{"formula": "SrBaAt4", "sg": "P-3m1, No. 164", "case": "1 + 1 superlattice", "xc": "PET-MAD-S 1.6+D3(BJ) (machine-learned potential)", "single-crystal elastic constant C44 [GPa]": 7.02, "isotropic Poisson ratio (VRH)": 0.311}
{"formula": "MgAu2Al", "sg": "P63/mmc", "xc": "PET-OMAD-S (machine-learned potential)", "single-crystal elastic constant C44 [GPa]": 38.58, "highest Gamma-point phonon wavenumber of the calculated cell [cm⁻¹]": 283.1, "isotropic Poisson ratio (VRH)": 0.318, "polycrystalline longitudinal sound velocity [km/s]": 3.947, "aggregate shear-wave velocity VS [km/s]": 2.038, "Debye temperature from elastic constants [K]": 261.1}
{"formula": "Hf3Zr3Ge2N", "sg": "P-31m", "case": "2 + 2 superlattice", "xc": "PET-MAD-S 1.6 (machine-learned potential)", "single-crystal elastic constant C44 [GPa]": 45.47, "isotropic Poisson ratio (VRH)": 0.299, "polycrystalline longitudinal sound velocity [km/s]": 4.369, "aggregate shear-wave velocity VS [km/s]": 2.339, "Debye temperature from elastic constants [K]": 286.0}
{"formula": "C11b AlCr2", "xc": "PET-OMat-S (machine-learned potential)", "single-crystal elastic constant C44 [GPa]": 95.59, "isotropic Poisson ratio (VRH)": 0.142, "polycrystalline longitudinal sound velocity [km/s]": 6.514, "aggregate shear-wave velocity VS [km/s]": 4.206, "Debye temperature from elastic constants [K]": 586.6}
{"formula": "MgAs2", "sg": "I4122, No. 98", "xc": "MACE-MPA-0 (machine-learned potential)", "single-crystal elastic constant C44 [GPa]": 14.60, "isotropic Poisson ratio (VRH)": 0.390}
{"formula": "VCrN", "sg": "P-31m", "case": "2 + 2 superlattice", "xc": "PET-OMat-S (machine-learned potential)", "single-crystal elastic constant C44 [GPa]": 147.1, "isotropic Poisson ratio (VRH)": 0.294, "polycrystalline longitudinal sound velocity [km/s]": 8.077, "aggregate shear-wave velocity VS [km/s]": 4.362, "Debye temperature from elastic constants [K]": 671.4}
{"formula": "Cd4SSeTe2", "sg": "I-4, No. 82", "xc": "Stillinger-Weber (force field)", "single-crystal elastic constant C44 [GPa]": 29.49, "highest Gamma-point phonon wavenumber of the calculated cell [cm⁻¹]": 339.7, "isotropic Poisson ratio (VRH)": 0.274, "polycrystalline longitudinal sound velocity [km/s]": 3.829, "aggregate shear-wave velocity VS [km/s]": 2.136, "Debye temperature from elastic constants [K]": 228.2}
{"formula": "AuNi2", "sg": "P-3m1, No. 164", "xc": "EAM (force field)", "single-crystal elastic constant C44 [GPa]": 37.49, "highest Gamma-point phonon wavenumber of the calculated cell [cm⁻¹]": 240.8, "isotropic Poisson ratio (VRH)": 0.373, "polycrystalline longitudinal sound velocity [km/s]": 3.673, "aggregate shear-wave velocity VS [km/s]": 1.651, "Debye temperature from elastic constants [K]": 234.0}
{"formula": "In4P2AsSb", "sg": "I-4, No. 82", "xc": "SevenNet-0 (machine-learned potential)", "single-crystal elastic constant C44 [GPa]": 19.18, "isotropic Poisson ratio (VRH)": 0.335, "empirically predicted hardness HV [GPa]": 2.455, "polycrystalline longitudinal sound velocity [km/s]": 3.597, "aggregate shear-wave velocity VS [km/s]": 1.794, "Debye temperature from elastic constants [K]": 193.9}
{"formula": "V2CSn MAX phase", "xc": "PET-MAD-S 1.6 (machine-learned potential)", "single-crystal elastic constant C44 [GPa]": 89.91, "isotropic Poisson ratio (VRH)": 0.269, "polycrystalline longitudinal sound velocity [km/s]": 5.973, "aggregate shear-wave velocity VS [km/s]": 3.360, "Debye temperature from elastic constants [K]": 468.3}
{"formula": "In2NiAg", "sg": "P-6m2, No. 187", "xc": "MACE-MPA-0 (machine-learned potential)", "single-crystal elastic constant C44 [GPa]": 14.61, "highest Gamma-point phonon wavenumber of the calculated cell [cm⁻¹]": 185.6, "isotropic Poisson ratio (VRH)": 0.443, "polycrystalline longitudinal sound velocity [km/s]": 2.977, "aggregate shear-wave velocity VS [km/s]": 0.953, "Debye temperature from elastic constants [K]": 121.2}
{"formula": "ZnCa3", "sg": "P4/mmm, No. 123", "xc": "SevenNet-l3i5 (machine-learned potential)", "single-crystal elastic constant C44 [GPa]": 11.86, "highest Gamma-point phonon wavenumber of the calculated cell [cm⁻¹]": 153.8, "isotropic Poisson ratio (VRH)": 0.267, "polycrystalline longitudinal sound velocity [km/s]": 3.964, "aggregate shear-wave velocity VS [km/s]": 2.235, "Debye temperature from elastic constants [K]": 230.1}
{"formula": "Cd2ZnNb", "sg": "P4/mmm, No. 123", "xc": "PET-OMat-S (machine-learned potential)", "single-crystal elastic constant C44 [GPa]": 72.38, "highest Gamma-point phonon wavenumber of the calculated cell [cm⁻¹]": 197.5, "isotropic Poisson ratio (VRH)": 0.266, "polycrystalline longitudinal sound velocity [km/s]": 4.457, "aggregate shear-wave velocity VS [km/s]": 2.517, "Debye temperature from elastic constants [K]": 314.4}
{"formula": "Rh2VMn", "sg": "P4/mmm, No. 123", "case": "1 + 1 superlattice", "xc": "MACE-MPA-0 (machine-learned potential)", "remark": "not the ground state", "single-crystal elastic constant C44 [GPa]": 88.43, "isotropic Poisson ratio (VRH)": 0.330, "polycrystalline longitudinal sound velocity [km/s]": 5.150, "aggregate shear-wave velocity VS [km/s]": 2.596, "Debye temperature from elastic constants [K]": 358.1}
{"formula": "Al2CoTi2", "sg": "I4mm, No. 107", "xc": "MACE-MPA-0 (machine-learned potential)", "single-crystal elastic constant C44 [GPa]": 92.05, "isotropic Poisson ratio (VRH)": 0.284, "polycrystalline longitudinal sound velocity [km/s]": 7.011, "aggregate shear-wave velocity VS [km/s]": 3.849, "Debye temperature from elastic constants [K]": 520.9}
{"formula": "Mo2Ag2CuAl3", "sg": "P4mm", "xc": "PET-MAD-S 1.6 (machine-learned potential)", "single-crystal elastic constant C44 [GPa]": 34.14, "highest Gamma-point phonon wavenumber of the calculated cell [cm⁻¹]": 381.9, "isotropic Poisson ratio (VRH)": 0.354, "polycrystalline longitudinal sound velocity [km/s]": 5.332, "aggregate shear-wave velocity VS [km/s]": 2.533, "Debye temperature from elastic constants [K]": 342.4}